crystal & system & functional & remark & result \\
\hline
fcc Ir(111) surface covered by a thin SiOCH layer quenched from the melt & layer areal density 55 atoms/nm², average of 2 samples, 102 Å² in-plane cell & PBEsol + SOC + Boltzmann transport & the same calculation in r2SCAN missed its lab check; a learned potential made the layer & diffusivity of surface scattering, 1 - p (0 if perfectly specular) 0.800; surface-scattering contribution to the resistivity–thickness product per surface, thick-film limit 4.99 μΩ cm nm \\
fcc Ir(100) with 7.6 nm⁻² of N, randomly deposited and then annealed & mean of 2 realizations, slab cross-section 118 Å² & LAK + Boltzmann transport & the same calculation in r2SCAN missed its lab check & diffusivity of surface scattering, 1 - p (0 if perfectly specular) 0.865; surface-scattering contribution to the resistivity–thickness product per surface, thick-film limit 6.49 μΩ cm nm \\
Ti adatom on bcc W(100), one per surface cell & in-plane cell area 161 Å² & PBEsol + SOC + Boltzmann transport & the same calculation in r2SCAN missed its lab check; the bare face reconstructs in this cell & diffusivity of surface scattering, 1 - p (0 if perfectly specular) 0.603; surface-scattering contribution to the resistivity–thickness product per surface, thick-film limit 12.18 μΩ cm nm; diffuse scattering cross-section per defect, σ_diff 28.8 Å²; rise in ρd above the clean-surface value, normalised to one defect per nm² 5.82 μΩ cm nm \\
CsCl-type NiAl(110) with one Ni adatom per surface cell & in-plane cell area 93 Å² & r2SCAN + Boltzmann transport & this method missed its lab check on pure metals & diffusivity of surface scattering, 1 - p (0 if perfectly specular) 0.383; Δρ·d per surface, thick-film limit, averaged over current directions 5.31 μΩ cm nm; surface-scattering contribution to the resistivity–thickness product per surface, thick-film limit, current along [001] 4.33 μΩ cm nm; surface-scattering contribution to the resistivity–thickness product per surface, thick-film limit, current along [1-10] 6.27 μΩ cm nm; diffuse scattering cross-section per defect, σ_diff 16.6 Å²; rise in ρd above the clean-surface value, normalised to one defect per nm² 2.30 μΩ cm nm \\
annealed hcp Ru(0001) surface with 4.0 randomly deposited Cl atoms per nm² & mean of 2 realizations, slab cross-section 101 Å² & r2SCAN + Boltzmann transport & this method missed its lab check; the samples are probably one ordered structure & diffusivity of surface scattering, 1 - p (0 if perfectly specular) 0.412; surface-scattering contribution to the resistivity–thickness product per surface, thick-film limit 2.95 μΩ cm nm \\
Al/Sc-terminated L12 Al3Sc(100) with a flat, clean surface & primitive surface cell & LAK + Boltzmann transport & the same calculation in r2SCAN missed its lab check on pure metals & diffusivity of surface scattering, 1 - p (0 if perfectly specular) 0.004; surface-scattering contribution to the resistivity–thickness product per surface, thick-film limit 0.10 μΩ cm nm; diffuse scattering fraction 1 - p before relaxation (0 for specular scattering) 0.007; resistivity size-effect coefficient per surface, Δρ × t, thick-film limit, diffuse limit (p = 0) 26.88 μΩ cm nm \\
fcc Rh(100) with 7.8 nm⁻² of N, randomly deposited and then annealed & mean of 2 realizations, slab cross-section 116 Å² & r2SCAN + Boltzmann transport & this method missed its lab check & diffusivity of surface scattering, 1 - p (0 if perfectly specular) 0.760; surface-scattering contribution to the resistivity–thickness product per surface, thick-film limit 5.06 μΩ cm nm \\
Al-terminated θ-CuAl2(100) roughened by a half-monolayer strip of its own atoms between two straight steps & cut with its top layer 1.09 Å above the next (Al) layer, steps about 12.0 Å apart, 115 Å² surface cell & r2SCAN + Boltzmann transport & this method missed its lab check on pure metals; the bare face reconstructs in this cell & diffusivity of surface scattering, 1 - p (0 if perfectly specular) 0.801; Δρ·d per surface, thick-film limit, averaged over current directions 11.68 μΩ cm nm; per-surface coefficient of the 1/thickness term in thick-film resistivity along [001], parallel to the step edges 9.41 μΩ cm nm; surface-scattering resistivity × thickness per surface of a thick film, for transport across the steps along [010] 13.92 μΩ cm nm \\
Mo-terminated A15 Mo3Al(100) with a flat, clean surface & primitive in-plane cell & PBEsol + Boltzmann transport & the same calculation in r2SCAN missed its lab check on pure metals & diffusivity of surface scattering, 1 - p (0 if perfectly specular) 0.038; Δρ·d per surface, thick-film limit, averaged over current directions 1.34 μΩ cm nm; Δρ·d per surface (thick-film limit, current along the less resistive of two orthogonal surface axes) 0.96 μΩ cm nm; size-effect resistivity increment times thickness for each surface of a thick film, current parallel to the more resistive of two mutually perpendicular surface axes 1.72 μΩ cm nm; diffuse scattering fraction 1 - p before relaxation (0 for specular scattering) 0.038; resistivity size-effect coefficient per surface, Δρ × t, thick-film limit, diffuse limit (p = 0) 35.11 μΩ cm nm \\
MnP-type NiSi(010) with one adsorbed S atom per cell & 114 Å² surface cell & r2SCAN + Boltzmann transport & this method missed its lab check on pure metals & diffusivity of surface scattering, 1 - p (0 if perfectly specular) 0.652; Δρ·d per surface, thick-film limit, averaged over current directions 14.14 μΩ cm nm; surface-scattering contribution to the resistivity–thickness product per surface, thick-film limit, current along [100] 10.69 μΩ cm nm; surface-scattering contribution to the resistivity–thickness product per surface, thick-film limit, current along [001] 17.60 μΩ cm nm; diffuse scattering cross-section per defect, σ_diff 29.5 Å²; rise in ρd above the clean-surface value, normalised to one defect per nm² 6.40 μΩ cm nm \\
CsCl-type IrAl(110) with one C adatom per surface cell & in-plane cell area 101 Å² & r2SCAN + Boltzmann transport & this method missed its lab check on pure metals; a wider cell would probably scatter more & diffusivity of surface scattering, 1 - p (0 if perfectly specular) 0.322; Δρ·d per surface, thick-film limit, averaged over current directions 14.01 μΩ cm nm; surface-scattering contribution to the resistivity–thickness product per surface, thick-film limit, current along [001] 9.80 μΩ cm nm; surface-scattering contribution to the resistivity–thickness product per surface, thick-film limit, current along [1-10] 18.07 μΩ cm nm; diffuse scattering cross-section per defect, σ_diff 7.5 Å²; rise in ρd above the clean-surface value, normalised to one defect per nm² 3.27 μΩ cm nm \\
atomically flat, clean C40 TaSi2 (10-11) surface with Si termination & cut with its top layer 0.50 Å above the next (Si/Ta) layer, primitive surface cell & r2SCAN + Boltzmann transport & this method missed its lab check on pure metals & diffusivity of surface scattering, 1 - p (0 if perfectly specular) 0.605; Δρ·d per surface, thick-film limit, averaged over current directions 24.13 μΩ cm nm; surface-scattering contribution to the resistivity–thickness product per surface, thick-film limit, current along [1-210] 15.82 μΩ cm nm; surface-scattering contribution to the resistivity–thickness product per surface, thick-film limit, current along [10-1-2] 32.38 μΩ cm nm; diffuse scattering fraction 1 - p before relaxation (0 for specular scattering) 0.597; resistivity size-effect coefficient per surface, Δρ × t, thick-film limit, diffuse limit (p = 0) 39.87 μΩ cm nm \\